DFT results

| Formula | Case | Functional | Remark | Result |
|---|---|---|---|---|
| Si–O bond cleavage by H2O in the titanium silicate cluster SiF3-OTi(OH)3 in aqueous solution | 3 additional explicit water molecules, pure water, associative mechanism | PBE0-D3(BJ)/SMD//B3LYP-D4 | this method missed its lab check; includes the metal's uptake of water; the metal may hold too few waters; forms with a further bridge, which can be much lower, were left out | ΔG of the reactant complex vs. separated reactants (25 °C) 7.0 kJ/mol; Gibbs free energy difference ΔG at 25 °C of transition state 1 (Si-O formation accompanied by H transfer) with respect to the sum of the isolated reactants 39.6 kJ/mol; Gibbs energy change from the separated reactants to the first intermediate (adduct) at 25 °C 1.4 kJ/mol; ΔG‡(TS2, H transfer) measured from the separated reactants at 25 °C 27.8 kJ/mol; Gibbs free energy change from the separated reactants to the second intermediate, an adduct, at 25 °C 26.7 kJ/mol; Gibbs free energy of the product complex relative to the separated reactants at 25 °C 10.1 kJ/mol |
| sapphire (aluminum oxide) | F_O–Zr_Al, charge +1, spin 1/2, about C1 symmetry, nucleus: Zr with 5 O at 1.99 to 2.16 Å and 1 F at 2.12 Å, part of the defect and with the most spin | DD-PBE0 on HSE06 geometries | not checked against measurements | ⁹¹Zr quadrupole coupling constant C_Q -42.5 MHz |
| amorphous Ga-Zn oxide (Ga:Zn = 2:1) | O atom (bonded to 3 Ga; 3.97 Å from the defect) at an O vacancy with one H 3.5 Å away (charge -1; as H on metal; the missing O was bonded to 2 Ga and 1 Zn; the metals nearest to the vacant site are Ga at 1.3 Å, Ga at 1.8 Å, Zn at 2.1 Å, Ga at 3.2 Å and Ga at 3.5 Å) | r²SCAN | such values missed their lab check; a learned potential made the glass; metals trap two of the electrons | ¹⁷O C_Q 5.83 MHz; quadrupolar asymmetry parameter η_Q 0.32 |
| bare (110)-oriented Mo | band of the antisymmetric Mo-N stretch of N bonded to C and three Mo (the higher in wavenumber of 2 such; one mode per cell) at the reacting site after the step NMe2* → NMe* + CH3* (earlier: NMe2 is adsorbed alone), 1.1 nm² surface cell | GGA-PBEsol | not checked against measurements; the product may have lower forms | integrated IR absorption intensity per cell, polarised along the surface normal 0.0 km/mol |